Relaxed structures from a DFT study of interstitial H at the Ga core of the 30° Shockley partial in GaP (F-43m)

They can include metastable forms and reference structures, such as a clean host or a free molecule. Learned potentials proposed many of the starting structures, and made any amorphous part.

The defect in the dipole's cell (Ga288HP288, net moment 1 μB), relaxed in r2SCAN:
577
Lattice="20.6184 -18.908 0.9328 19.5518 18.908 -0.8187 0 0 15.4207" pbc="T T T"
P 12.014 9.04 -0.346
Ga 27.623 9.831 -0.271
P 16.533 5.894 -0.177
Ga 25.437 6.679 -0.196
P 18.739 9.033 -0.156
P 25.412 9.032 -0.198
Ga 14.259 9.817 -0.225
P 14.284 12.186 -0.199
P 21.071 2.743 -0.069
Ga 16.595 3.536 -0.115
Ga 23.282 3.534 -0.093
P 23.223 5.89 -0.144
Ga 18.762 6.674 -0.145
Ga 20.966 9.816 -0.149
P 20.969 12.176 -0.114
Ga 16.527 12.966 -0.125
Ga 23.192 12.961 -0.14
P 23.212 15.32 -0.066
Ga 14.626 0.391 0.041
Ga 21.187 0.385 0.043
P 16.587 15.33 -0.039
Ga 18.829 16.131 -0.013
P 12.471 -0.447 0.112
Ga 25.824 -2.752 0.227
Ga 12.496 -2.812 0.268
P 28.167 -6.674 0.387
P 30.424 -3.46 0.383
Ga 10.321 -6.06 0.45
Ga 30.407 -5.852 0.479
P 10.348 -3.748 0.454
P 8.073 -6.739 0.577
Ga 5.868 -2.791 0.699
Ga 32.692 -2.745 0.811
P 5.904 -0.415 0.852
Ga 3.755 0.421 0.941
P 39.616 -0.407 1.072
Ga 37.422 0.4 1.128
P 32.917 -0.385 1.195
P 4.058 2.772 1.162
Ga 6.334 3.535 1.233
P 6.385 5.901 1.324
Ga 33.193 3.622 1.424
P 33.207 5.963 1.474
Ga 8.64 6.657 1.498
P 9.216 -0.607 1.62
P 10.986 2.694 1.617
P 30.962 2.933 1.582
Ga 28.759 6.73 1.616
P 28.747 9.073 1.637
Ga 10.894 9.851 1.558
Ga 13.214 3.524 1.728
P 13.162 5.889 1.655
P 26.559 5.906 1.725
Ga 15.399 6.674 1.736
P 15.386 9.038 1.715
Ga 24.301 9.817 1.739
Ga 30.923 0.638 1.801
P 17.727 2.747 1.836
P 24.403 2.748 1.84
Ga 19.946 3.532 1.847
Ga 26.604 3.55 1.769
P 19.885 5.89 1.791
Ga 22.106 6.675 1.783
P 22.08 9.032 1.774
Ga 17.621 9.818 1.769
P 17.637 12.181 1.804
P 24.298 12.171 1.769
Ga 19.869 12.968 1.824
P 28.875 -0.408 1.864
Ga 24.535 0.391 1.941
P 19.916 15.329 1.904
Ga 22.144 16.131 1.889
P 15.671 -0.403 2.013
P 22.327 -0.403 1.976
Ga 11.314 0.367 1.967
Ga 17.872 0.391 1.98
P 18.007 -16.14 2.123
Ga 20.235 -15.341 2.094
P 20.236 -3.543 2.107
Ga 15.783 -2.761 2.124
Ga 22.457 -2.761 2.11
P 20.296 -12.981 2.166
Ga 15.874 -12.174 2.219
Ga 22.53 -12.196 2.179
P 15.871 -9.822 2.245
P 22.551 -9.833 2.204
Ga 24.787 -9.054 2.249
Ga 18.093 -9.041 2.203
P 18.07 -6.684 2.187
P 24.779 -6.689 2.221
Ga 20.292 -5.902 2.172
P 13.582 -3.568 2.208
P 26.974 -3.539 2.199
Ga 29.21 -2.737 2.239
Ga 13.619 -5.924 2.255
Ga 27.015 -5.905 2.29
Ga 9.199 -2.896 2.309
P 29.278 -9.867 2.39
Ga 11.425 -9.081 2.367
P 11.415 -6.74 2.39
P 31.532 -6.672 2.443
Ga 6.962 -5.955 2.519
P 6.977 -3.606 2.572
Ga 33.785 -5.922 2.652
P 33.834 -3.552 2.735
Ga 7.215 0.379 2.66
Ga 36.101 -2.779 2.828
P 2.712 -0.408 2.864
Ga 0.524 0.404 2.919
P 36.3 -0.413 3.036
Ga 34.118 0.399 3.138
P 7.505 2.705 3.145
P 34.243 2.773 3.327
Ga 32.102 6.726 3.426
H 30.969 0.626 3.483
Ga 9.789 3.445 3.478
Ga 29.872 3.674 3.548
P 9.775 5.837 3.453
P 29.867 6 3.541
P 12.016 9.041 3.511
Ga 12.014 6.659 3.558
Ga 14.258 9.823 3.631
Ga 27.632 9.842 3.58
P 14.358 2.742 3.695
P 27.718 2.765 3.698
Ga 16.588 3.53 3.743
P 16.53 5.891 3.679
P 23.228 5.893 3.709
Ga 18.761 6.673 3.711
Ga 25.442 6.688 3.658
P 18.742 9.034 3.698
P 25.418 9.043 3.656
Ga 20.97 9.821 3.706
P 14.279 12.193 3.659
P 20.982 12.182 3.739
Ga 16.523 12.969 3.733
Ga 23.208 12.973 3.714
Ga 27.816 0.4 3.816
P 21.073 2.745 3.785
Ga 23.283 3.536 3.761
P 16.576 15.332 3.821
P 23.256 15.335 3.783
Ga 18.818 16.13 3.845
P 19.001 -0.401 3.91
P 25.628 -0.404 3.902
Ga 14.503 0.388 3.906
Ga 21.205 0.388 3.891
P 21.331 -16.137 4.014
Ga 23.575 -15.342 4.029
Ga 19.111 -2.758 4.024
P 12.288 -0.421 3.974
Ga 16.913 -15.34 4.068
P 16.963 -12.978 4.134
P 23.642 -12.981 4.108
Ga 19.189 -12.192 4.103
P 19.201 -9.83 4.129
Ga 21.43 -9.048 4.128
P 21.413 -6.687 4.109
Ga 16.953 -5.903 4.115
Ga 23.644 -5.909 4.134
P 16.9 -3.547 4.055
P 23.591 -3.548 4.061
Ga 12.446 -2.776 4.119
Ga 25.819 -2.759 4.095
Ga 25.888 -12.206 4.175
P 25.916 -9.836 4.19
Ga 14.76 -9.046 4.184
P 14.738 -6.694 4.174
P 28.17 -6.673 4.244
P 30.435 -3.454 4.246
P 12.546 -9.843 4.27
Ga 28.16 -9.055 4.294
Ga 10.276 -5.915 4.303
Ga 30.412 -5.851 4.336
P 10.241 -3.546 4.303
P 8.068 -6.717 4.431
Ga 5.936 -2.781 4.548
P 6.147 -0.415 4.644
Ga 32.722 -2.76 4.672
Ga 3.923 0.395 4.75
P 39.573 -0.407 4.936
Ga 37.377 0.402 5.001
P 4.089 2.758 5.005
P 33.057 -0.423 5.09
Ga 6.356 3.518 5.075
Ga 31.011 0.634 5.16
P 6.396 5.891 5.167
Ga 33.209 3.63 5.289
P 33.212 5.969 5.338
Ga 8.647 6.652 5.349
Ga 10.894 9.852 5.413
P 10.96 2.689 5.482
P 30.991 2.923 5.46
P 13.156 5.881 5.513
Ga 28.753 6.741 5.488
P 28.744 9.082 5.495
Ga 13.196 3.511 5.59
Ga 26.595 3.554 5.622
P 19.885 5.889 5.645
P 26.555 5.91 5.58
Ga 15.394 6.67 5.591
Ga 22.107 6.674 5.637
P 15.385 9.035 5.568
P 22.08 9.031 5.629
Ga 17.622 9.817 5.622
Ga 24.3 9.816 5.595
P 24.295 12.169 5.629
P 17.726 2.747 5.689
P 24.396 2.748 5.695
Ga 19.946 3.531 5.701
P 17.642 12.18 5.655
Ga 19.874 12.97 5.674
P 19.929 15.332 5.749
Ga 22.161 16.137 5.73
P 15.663 -0.402 5.831
P 22.305 -0.406 5.84
P 29.006 -0.373 5.762
Ga 17.865 0.39 5.812
Ga 24.505 0.391 5.813
Ga 11.152 0.356 5.904
P 17.997 -16.139 5.981
Ga 20.229 -15.342 5.951
P 20.294 -12.98 6.023
Ga 22.528 -12.193 6.036
P 18.067 -6.682 6.046
Ga 20.289 -5.902 6.03
P 13.567 -3.558 6.042
P 20.23 -3.544 5.967
Ga 15.77 -2.759 5.968
Ga 22.451 -2.762 5.968
Ga 15.877 -12.169 6.079
P 15.871 -9.818 6.105
P 22.552 -9.83 6.059
Ga 24.79 -9.052 6.106
Ga 18.093 -9.039 6.061
P 24.784 -6.685 6.077
Ga 13.612 -5.913 6.101
Ga 27.022 -5.897 6.146
P 26.99 -3.527 6.056
Ga 29.232 -2.722 6.109
P 29.281 -9.871 6.244
Ga 11.419 -9.065 6.199
P 11.405 -6.722 6.198
P 31.531 -6.672 6.302
Ga 9.171 -2.849 6.319
Ga 6.957 -5.952 6.383
Ga 33.783 -5.919 6.517
P 6.964 -3.611 6.458
P 33.827 -3.552 6.615
Ga 36.092 -2.773 6.694
P 2.766 -0.401 6.661
Ga 0.565 0.402 6.732
Ga 7.138 0.386 6.674
P 9.216 -0.581 6.781
P 36.276 -0.407 6.928
P 7.47 2.726 7.021
Ga 34.085 0.425 7.067
P 34.245 2.789 7.199
Ga 9.764 3.443 7.339
P 9.77 5.837 7.312
Ga 32.092 6.74 7.285
Ga 29.87 3.629 7.42
P 29.87 5.973 7.393
Ga 12.009 6.659 7.413
P 12.016 9.041 7.366
Ga 27.622 9.843 7.436
P 14.366 2.737 7.55
P 27.701 2.779 7.549
P 16.532 5.894 7.533
Ga 25.437 6.681 7.517
P 25.412 9.035 7.512
Ga 14.26 9.818 7.486
P 14.287 12.186 7.512
P 21.068 2.743 7.642
Ga 16.587 3.534 7.596
Ga 23.281 3.534 7.62
P 23.222 5.89 7.566
Ga 18.761 6.674 7.566
P 18.741 9.034 7.553
Ga 20.968 9.819 7.561
P 20.975 12.179 7.595
Ga 16.531 12.966 7.585
Ga 23.198 12.97 7.569
P 23.231 15.329 7.642
P 25.647 -0.398 7.736
Ga 27.841 0.429 7.66
P 16.594 15.328 7.669
Ga 18.838 16.131 7.695
P 12.405 -0.421 7.809
P 18.967 -0.399 7.769
Ga 14.574 0.382 7.759
Ga 21.178 0.385 7.752
P 21.342 -16.139 7.859
Ga 16.914 -15.338 7.931
Ga 23.587 -15.349 7.872
P 16.881 -3.54 7.909
P 23.594 -3.546 7.913
Ga 19.096 -2.756 7.879
Ga 25.821 -2.753 7.946
P 16.966 -12.977 7.992
P 23.647 -12.985 7.956
Ga 19.191 -12.191 7.959
Ga 25.895 -12.217 8.022
P 19.204 -9.831 7.983
P 25.918 -9.844 8.042
Ga 14.75 -9.038 8.04
Ga 21.432 -9.048 7.984
P 14.722 -6.684 8.03
P 21.416 -6.687 7.963
Ga 16.94 -5.898 7.971
Ga 23.646 -5.907 7.988
Ga 12.457 -2.78 7.976
P 12.529 -9.818 8.124
Ga 28.16 -9.059 8.147
P 28.168 -6.676 8.101
P 30.429 -3.459 8.111
Ga 10.312 -6.01 8.165
Ga 30.408 -5.85 8.195
P 10.309 -3.7 8.17
P 8.072 -6.728 8.286
Ga 5.892 -2.764 8.411
Ga 32.698 -2.707 8.537
P 5.973 -0.396 8.572
Ga 3.81 0.406 8.639
P 39.641 -0.408 8.773
Ga 37.444 0.398 8.834
P 32.866 -0.356 8.935
P 4.066 2.765 8.87
Ga 6.338 3.528 8.938
P 6.388 5.897 9.032
Ga 33.167 3.613 9.155
P 33.204 5.958 9.188
Ga 8.643 6.652 9.206
P 10.974 2.688 9.333
P 30.955 2.892 9.325
Ga 28.752 6.747 9.33
P 28.742 9.087 9.345
Ga 10.894 9.851 9.268
Ga 13.199 3.518 9.437
P 13.159 5.885 9.366
P 26.557 5.908 9.436
Ga 15.396 6.671 9.446
P 15.386 9.036 9.425
Ga 24.298 9.817 9.449
P 17.72 2.746 9.546
Ga 26.604 3.549 9.495
P 19.882 5.888 9.501
Ga 22.104 6.673 9.493
P 22.078 9.03 9.484
Ga 17.621 9.818 9.479
P 17.639 12.18 9.513
P 24.294 12.17 9.481
Ga 19.871 12.97 9.532
P 9.146 -0.591 9.571
P 28.888 -0.393 9.601
P 24.401 2.748 9.551
Ga 19.941 3.53 9.558
P 19.923 15.331 9.614
Ga 22.154 16.133 9.595
P 15.642 -0.4 9.73
P 22.317 -0.405 9.683
Ga 11.239 0.35 9.705
Ga 17.85 0.389 9.692
Ga 24.522 0.39 9.653
P 18.015 -16.142 9.833
Ga 20.241 -15.344 9.802
P 20.231 -3.545 9.814
Ga 15.764 -2.756 9.836
Ga 22.452 -2.762 9.819
P 20.3 -12.983 9.876
Ga 15.868 -12.175 9.932
Ga 22.534 -12.199 9.887
P 22.552 -9.836 9.913
Ga 18.091 -9.041 9.912
P 18.067 -6.684 9.894
P 24.778 -6.693 9.93
Ga 20.29 -5.903 9.881
P 13.559 -3.551 9.916
P 26.971 -3.54 9.911
Ga 30.938 0.632 9.949
P 15.87 -9.822 9.953
Ga 24.788 -9.057 9.957
Ga 13.607 -5.907 9.967
Ga 27.013 -5.904 10.001
Ga 29.2 -2.716 9.955
P 29.281 -9.87 10.101
Ga 11.418 -9.061 10.08
P 11.402 -6.717 10.104
Ga 9.177 -2.847 10.07
P 31.534 -6.673 10.155
Ga 6.957 -5.952 10.23
P 6.97 -3.611 10.293
Ga 33.786 -5.918 10.361
P 33.841 -3.552 10.444
Ga 36.108 -2.78 10.536
Ga 7.238 0.376 10.481
P 2.741 -0.405 10.569
Ga 0.547 0.401 10.625
P 36.336 -0.419 10.738
Ga 34.147 0.366 10.832
P 7.483 2.72 10.873
P 34.251 2.755 11.034
Ga 32.097 6.731 11.133
Ga 9.766 3.437 11.183
P 9.772 5.832 11.168
P 12.015 9.038 11.221
Ga 29.882 3.705 11.26
P 29.858 6.025 11.25
Ga 12.009 6.656 11.268
Ga 14.257 9.82 11.341
Ga 27.63 9.844 11.291
P 14.348 2.736 11.406
P 27.726 2.761 11.408
P 16.526 5.887 11.389
P 23.226 5.893 11.419
Ga 18.757 6.67 11.422
Ga 25.44 6.689 11.368
P 18.74 9.031 11.409
P 25.415 9.043 11.366
Ga 20.968 9.818 11.416
P 14.28 12.19 11.367
Ga 16.523 12.967 11.443
Ga 23.204 12.971 11.425
Ga 27.796 0.379 11.538
P 21.071 2.744 11.494
Ga 16.581 3.525 11.455
Ga 23.281 3.535 11.471
P 20.978 12.18 11.45
P 16.579 15.329 11.531
P 23.248 15.333 11.5
P 18.999 -0.402 11.613
P 25.604 -0.405 11.613
Ga 14.479 0.382 11.64
Ga 21.201 0.387 11.598
Ga 18.82 16.13 11.553
P 21.337 -16.139 11.723
Ga 23.579 -15.345 11.734
Ga 19.109 -2.759 11.732
P 12.251 -0.418 11.733
Ga 16.909 -15.344 11.775
P 16.966 -12.982 11.842
P 23.644 -12.982 11.817
Ga 19.19 -12.194 11.81
P 19.202 -9.832 11.836
Ga 21.43 -9.05 11.836
P 21.412 -6.689 11.817
Ga 16.952 -5.904 11.823
Ga 23.643 -5.911 11.842
P 23.586 -3.551 11.769
P 16.898 -3.548 11.759
Ga 12.436 -2.769 11.843
Ga 25.812 -2.757 11.803
Ga 25.889 -12.205 11.881
P 25.917 -9.836 11.899
Ga 14.76 -9.044 11.891
P 14.738 -6.692 11.878
P 30.44 -3.448 11.95
P 12.547 -9.839 11.974
Ga 28.161 -9.053 12.002
P 28.172 -6.671 11.953
Ga 10.271 -5.91 12.035
Ga 30.411 -5.841 12.043
P 8.064 -6.718 12.142
P 10.231 -3.541 12.052
Ga 5.927 -2.789 12.261
Ga 32.73 -2.739 12.373
P 6.115 -0.421 12.41
Ga 31.005 0.629 12.434
Ga 3.902 0.397 12.491
P 39.585 -0.408 12.641
Ga 37.391 0.399 12.704
P 4.08 2.762 12.722
P 33.053 -0.413 12.775
Ga 6.342 3.536 12.785
P 6.39 5.903 12.883
Ga 33.188 3.618 12.979
P 33.212 5.96 13.038
P 30.991 2.875 13.133
Ga 8.643 6.656 13.057
Ga 10.894 9.853 13.121
P 10.937 2.667 13.206
P 13.148 5.87 13.225
Ga 28.748 6.749 13.196
P 28.742 9.086 13.207
Ga 13.187 3.497 13.3
Ga 26.597 3.552 13.318
P 26.553 5.91 13.289
Ga 15.389 6.662 13.301
Ga 22.106 6.672 13.347
P 15.381 9.029 13.279
P 22.078 9.029 13.34
Ga 17.618 9.813 13.333
Ga 24.298 9.812 13.305
P 24.29 12.165 13.341
P 29.062 -0.342 13.439
P 17.729 2.746 13.398
P 24.395 2.749 13.404
Ga 19.948 3.531 13.411
P 19.885 5.888 13.355
P 17.637 12.176 13.366
Ga 19.869 12.967 13.385
Ga 22.146 16.135 13.443
P 15.683 -0.408 13.536
P 22.3 -0.407 13.549
Ga 17.881 0.39 13.521
Ga 24.496 0.391 13.52
P 19.919 15.329 13.463
P 18.002 -16.141 13.688
Ga 20.23 -15.341 13.658
P 20.295 -12.98 13.731
Ga 22.528 -12.192 13.743
Ga 20.29 -5.904 13.738
P 13.581 -3.57 13.746
P 20.231 -3.546 13.674
Ga 15.782 -2.765 13.679
Ga 22.451 -2.763 13.677
Ga 11.172 0.351 13.723
Ga 15.875 -12.174 13.783
P 15.873 -9.821 13.81
P 22.552 -9.83 13.768
Ga 18.093 -9.041 13.769
Ga 24.79 -9.05 13.814
P 18.068 -6.685 13.753
P 24.785 -6.684 13.785
Ga 13.621 -5.924 13.81
P 26.993 -3.522 13.76
Ga 29.227 -2.683 13.792
Ga 11.424 -9.08 13.906
P 11.416 -6.741 13.906
Ga 27.023 -5.891 13.852
P 29.28 -9.868 13.955
P 31.531 -6.671 14.008
Ga 6.954 -5.969 14.094
Ga 9.163 -2.893 14.082
Ga 33.783 -5.921 14.222
P 6.95 -3.625 14.176
P 33.832 -3.554 14.313
Ga 36.094 -2.773 14.401
P 2.734 -0.402 14.386
Ga 7.069 0.401 14.421
Ga 0.541 0.404 14.451
P 36.282 -0.407 14.629
Ga 34.091 0.427 14.718
P 7.457 2.733 14.733
P 9.152 -0.601 14.767
P 34.245 2.788 14.89
P 9.764 5.842 15.024
Ga 32.095 6.731 14.982
Ga 9.756 3.455 15.053
Ga 29.875 3.624 15.063
P 29.872 5.969 15.092
Ga 12.007 6.659 15.124
P 27.705 2.779 15.25
Ga 27.847 0.426 15.308
P 14.372 2.738 15.259
P 25.652 -0.397 15.438
P 18.979 -0.401 15.478
P 21.335 -16.138 15.573
Ga 16.915 -15.338 15.634
Ga 23.578 -15.343 15.584
P 16.893 -3.546 15.618
P 23.596 -3.545 15.623
Ga 19.105 -2.758 15.589
P 16.966 -12.977 15.699
P 23.643 -12.981 15.668
Ga 19.19 -12.191 15.667
Ga 25.889 -12.21 15.736
P 19.204 -9.83 15.693
Ga 14.754 -9.047 15.747
Ga 21.433 -9.047 15.693
P 14.731 -6.693 15.737
P 21.417 -6.686 15.673
Ga 16.948 -5.904 15.68
Ga 23.648 -5.906 15.697
P 12.534 -9.83 15.831
P 25.916 -9.839 15.754
Ga 28.159 -9.056 15.856
